[r2SCAN and r2SCAN+rVV10] cadmium hydroxychloride (Cd(OH)Cl) (P63mc, hexagonal): highest polar longitudinal frequency = 3717 cm-1